Simulation summary

Within LAK on r²SCAN geometries, an In atom (with a share of the trapped electrons; neighbours O at 2.09, 2.14, 2.15 and 2.20 Å; nearest metal In at 2.77 Å; 5.42 Å from the defect) at interstitial H (charge -1; as a hydroxyl; nearest metals Ga at 2.5 Å, Ga at 2.5 Å, In at 2.6 Å, In at 2.7 Å and In at 2.8 Å) in amorphous mixed oxide of indium, gallium and zinc in the atomic proportions 4:1:1 (remark: such values missed their lab check, which had only other elements; a learned potential made the glass; the structure isn't a minimum in HSE06; metals trap two of the electrons, and in HSE06 such forms are almost never as stable as charge +1) is found to have a ¹¹⁵In nuclear quadrupole coupling constant (C_Q) of 315 MHz and an electric field gradient asymmetry parameter of 0.44. the reaction Al(N(CH3)2)Cl* → Al(N(CH3)2)* + Cl* on Al/Cu-terminated η2-CuAl(001) (axes b < c < a) was studied in rev-vdW-DF2, where its Al–Cl distance in the transition state, breaking bond equals 3.11 Å, its ν$_{imag}$ of the transition state (magnitude, slab frozen) equals 72 cm^-1, its net QTAIM charge on the adsorbate in the transition state equals -1.10 e and its ZPE correction to E$_{a}$,fwd equals -0.02 eV. the reaction cyclo[CCHCHCHCHCH]* + O* → cyclo[CCCHCHCHCH]* + OH* on Ir(100) was studied in optB88-vdW//rev-vdW-DF2 (remark: not checked against measurements), where its reaction energy with each species adsorbed separately equals -0.35 eV. a single zinc atom on the (100) face of gold was studied in transition-state theory on r²SCAN+rVV10 (remark: this method missed its lab check on barriers; a lower route may have been missed; the prefactor is assumed, and may be tenfold off), where its Γ$_{ex}$ per path for adatom exchange with a surface atom at 25 °C equals 1.8e+08 s⁻¹, its Γ$_{ex}$ per path for adatom exchange with a surface atom at 100 °C equals 1.4e+09 s⁻¹, its Γ$_{ex}$ per path for adatom exchange with a surface atom at 250 °C equals 1.5e+10 s⁻¹ and its Γ$_{ex}$ per path for adatom exchange with a surface atom at 400 °C equals 5.7e+10 s⁻¹. Within r²SCAN+rVV10, polar orthorhombic (Pca21) Hf0.5Zr0.5O2 with uncompensated vacancies on 1.56% of the O sites ((001) film at 0% biaxial strain, one quasi-random Hf16Zr16O63 cell, uniform polarization reversal with the polar and spacer layers swapping roles) (remark: this method missed its lab check; real films switch at far lower fields) is found to have an intrinsic coercive field from the maximum slope of the switching path, forward of 14.4 MV/cm and an intrinsic coercive field for backward switching, from the steepest slope of the energy path of 12.1 MV/cm. Within PBEsol with a finer k-mesh on r²SCAN+rVV10 geometries, a short-circuited CoAl(110)/wurtzite AlN(0001)/CoAl(110) capacitor (8 cation planes thick, CsCl-type CoAl strained to fit the film, abrupt single-domain model, polarized from bottom to top, with one N vacancy in the outermost layer at the bottom interface, one per 42 Å², neutral cell) (remark: not checked against measurements) is found to have a vacancy formation energy E$_{f}$ (N$_{2}$ reference at 0 K, no correction) of 2.71 eV. Within r²SCAN with half a core hole, the mean spectrum of 8 random O atoms in a-Ga-Zn-O (cation ratio Ga:Zn = 1:1) (defect-free, quenched sample 4, 1 eV broadening, energy scale calibrated to ZnO's measured peak) (remark: not checked against measurements; a learned potential made the glass) is found to have an absolute height of the 1st of 2 peaks in the oxygen K-edge absorption spectrum of 1.01 Mb and a cross section at the 2nd of 2 maxima in the O K-edge NEXAFS of 0.96 Mb. an added Sn atom in a-Pd$_{80}$Si$_{20}$ (relaxed from the largest voids, mean over sites) was studied in RPBE on r²SCAN geometries (remark: not checked against measurements; a learned potential made the glass), where its insertion energy relative to bulk Sn equals -0.60 eV and its insertion energy at the transition state of the easiest hop, with respect to bulk Sn equals 0.33 eV.